With RPBE on r²SCAN geometries, we obtain for a substitutional Fe impurity (Fe_{Mo}) in Mo (Im-3m) (remark: not checked against measurements) a solution energy (against bulk Fe) of 0.56 eV. Calculations on one He atom in amorphous SiOCN with 11% H (modelled as Si40O40N18C10H14) (at one cell's lowest site, centred 2.69 Å from the nearest atom of the undisturbed glass, closest contact He to H 2.69 Å) with r²SCAN on r²SCAN+rVV10 geometries (remark: not checked against measurements; the glass is a bond-switching model) yield a solution energy (from the free gas, negative if bound) of 0.00 eV. Calculations on the V_Co–S complex in CoAl (Pm-3m) (S next to 8 Al and 6 Co, including the vacancy's formation, S taken from H2S with release of H2, removed Co referred to the pure element) with r²SCAN+rVV10 on rescaled r²SCAN geometries (remark: not checked against measurements; run without spin, though r2SCAN would give the crystal moments) yield a solution energy (without zero-point energy) of 3.41 eV and a solution energy (with zero-point energy from r2SCAN) of 3.30 eV. Calculations on the V_Si–H complex in Mo3Si (Pm-3n) (H next to 3 Mo, including the vacancy's formation, H taken from H2 gas, removed Si referred to the pure element) with r2SCAN meta-GGA (remark: not checked against measurements) yield a solution energy (without zero-point energy) of 3.40 eV and a solution energy (with zero-point energy) of 3.42 eV. Calculations on one He atom in amorphous Ta2O5 network (at one cell's lowest site, centred 2.55 Å from the nearest atom of the undisturbed glass, closest contact He to O 2.59 Å) with PBE0-D3(BJ) on r²SCAN+rVV10 geometries (remark: not checked against measurements; a learned potential made the glass) yield a solution energy (from the free gas, negative if bound) of 0.00 eV. Calculations on a W substitutional on Co (W_{Co}) in CoSi2 (Fm-3m) with optB86b-vdW on r²SCAN geometries (remark: not checked against measurements) yield a solution energy (against bulk W and bulk Co) of 3.30 eV. With r2SCAN meta-GGA, we obtain for an extra Mg atom in amorphous SiO2 of low density (charge 0, mean over cells' lowest sites) (remark: not checked against measurements; the glass is a bond-switching model) a solution energy (against bulk Mg) of 0.31 eV and a solution energy (against a free Mg atom) of -1.40 eV. With r²SCAN+rVV10, we obtain for one H2O molecule in densified amorphous SiO2 (at one cell's lowest site, centred 2.06 Å from the nearest atom of the undisturbed glass, closest contact H to O 1.47 Å) (remark: not checked against measurements; the glass is a bond-switching model) a solution energy (from the free gas, negative if bound) of -0.46 eV and a zero-point correction to the solution energy of 0.15 eV. With PBEsol on rescaled r²SCAN geometries, we obtain for a He interstitial (He_{i}) in W (Im-3m) (most stable site, He next to 4 W, He taken from He gas) (remark: not checked against measurements) a solution energy (without zero-point energy) of 6.15 eV and a solution energy (with zero-point energy from r2SCAN) of 6.24 eV. With r²SCAN on r²SCAN+rVV10 geometries, we obtain for one Ne atom in amorphous Si4O5N2 (at one cell's lowest site, centred 3.2 Å from the nearest atom of the undisturbed glass, closest contact Ne to O 3.20 Å) (remark: not checked against measurements; a learned potential made the glass) a solution energy (from the free gas, negative if bound) of -0.07 eV. With PBE0-D3(BJ) on r²SCAN+rVV10 geometries, we obtain for one HF molecule in amorphous SiCN:H with a hydrogen content of 21 at.% (simulation cell Si46N32C26H28) (at one cell's lowest site, centred 2.01 Å from the nearest atom of the undisturbed glass, closest contact H to N 1.62 Å) (remark: not checked against measurements; the glass is a bond-switching model; for the intact gas, which may also react with the glass) a solution energy (from the free gas, negative if bound) of -0.65 eV. With r2SCAN meta-GGA, we obtain for a substitutional Ru impurity (Ru_{Re}) in Re (P63/mmc) (remark: not checked against measurements) a solution energy (against bulk Ru) of -0.23 eV. With rev-vdW-DF2 on r²SCAN+rVV10 geometries, we obtain for one Ar atom in organosilicate glass (SiCOH) with two methyl groups to three Si (modelled as Si27C18O45H54) (at one cell's lowest site, centred 3.14 Å from the nearest atom of the undisturbed glass, closest contact Ar to H 3.19 Å) (remark: not checked against measurements; the glass is a bond-switching model) a solution energy (from the free gas, negative if bound) of -0.22 eV. Calculations on an additional sodium atom in the amorphous ZrSiO4 matrix (charge +1, Fermi level at mid-gap, mean over cells' lowest sites) with DD-PBE0 on r²SCAN geometries (remark: not checked against measurements; a learned potential made the glass) yield a solution energy (against a free Na atom) of -3.92 eV. Calculations on one He atom in amorphous SiCN:H with a hydrogen content of 39 at.% (simulation cell Si36N22C28H54) (at one cell's lowest site, centred 2.45 Å from the nearest atom of the undisturbed glass, closest contact He to H 2.53 Å) with r²SCAN+rVV10 (remark: not checked against measurements; the glass is a bond-switching model) yield a solution energy (from the free gas, negative if bound) of -0.02 eV and a zero-point correction to the solution energy of 0.02 eV. Calculations on one H2O molecule in amorphous La2O3 (at one cell's lowest site, centred 2.51 Å from the nearest atom of the undisturbed glass, closest contact H to O 1.54 Å) with rev-vdW-DF2 on r²SCAN+rVV10 geometries (remark: not checked against measurements; a learned potential made the glass; for the intact gas, which may also react with the glass) yield a solution energy (from the free gas, negative if bound) of -0.83 eV. With rev-vdW-DF2 on r²SCAN+rVV10 geometries, we obtain for one Ar atom in amorphous ZrO2 network (at one cell's lowest site, centred 2.13 Å from the nearest atom of the undisturbed glass, closest contact Ar to O 2.62 Å) (remark: not checked against measurements; a learned potential made the glass) a solution energy (from the free gas, negative if bound) of 1.44 eV. Calculations on an extra Al atom in amorphous La2Si2O7 (charge +2, Fermi level at mid-gap, mean over cells' lowest sites) with r²SCAN+rVV10 on r²SCAN geometries (remark: not checked against measurements; a learned potential made the glass; charge or spin leaves the guest in some cells) yield a solution energy (against bulk Al) of -1.80 eV and a solution energy (against a free Al atom) of -5.54 eV. With HSE06 on r²SCAN geometries, we obtain for an extra Li atom in hydrogenated amorphous silicon carbide (SiC:H) with 42% H (charge +1, Fermi level at mid-gap, mean over cells' lowest sites) (remark: not checked against measurements; the glass is a bond-switching model; the glass settled further in some cells) a solution energy (against a free Li atom) of -1.52 eV. With RPBE on r²SCAN geometries, we obtain for a Ni substitutional on Ti (Ni_{Ti}) in Ti2N (P42/mnm) (remark: not checked against measurements) a solution energy (against bulk Ni and bulk Ti) of 2.39 eV. With RPBE on r²SCAN geometries, we obtain for an additional silicon atom in the amorphous W4N matrix (relaxed from the largest voids, mean over sites) (remark: not checked against measurements; a learned potential made the glass) a solution energy (against bulk Si) of 0.42 eV. With PBE0-D3(BJ) on r²SCAN+rVV10 geometries, we obtain for one triplet O2 molecule in amorphous hydrogenated silicon with 10 at.% hydrogen content (simulated as H12Si108) (at one cell's lowest site, centred 2.8 Å from the nearest atom of the undisturbed glass, closest contact O to Si 2.49 Å) (remark: not checked against measurements; a learned potential made the glass; the search can miss sites where the gas takes an electron or reacts; for the intact gas, which may also react with the glass; the gas is partly an ion, which semilocal DFT favours; some of the gas's spin passes to the glass) a solution energy (from the free gas, negative if bound) of 0.42 eV. Calculations on a Co substitutional on Si (Co_{Si}) in Ti3SiC2 (P63/mmc) with optB86b-vdW on r²SCAN geometries (remark: not checked against measurements) yield a solution energy (against bulk Co and bulk Si) of 1.39 eV. With r²SCAN on r²SCAN+rVV10 geometries, we obtain for one NO molecule in organosilicate glass (SiCOH) with 25% of the bridging O atoms replaced by CH2 (Si32C16O48H32 supercell) (at one cell's lowest site, centred 2.59 Å from the nearest atom of the undisturbed glass, closest contact O to H 2.57 Å) (remark: not checked against measurements; the glass is a bond-switching model; the search can miss sites where the gas takes an electron or reacts; a lower site may be missing) a solution energy (from the free gas, negative if bound) of -0.12 eV.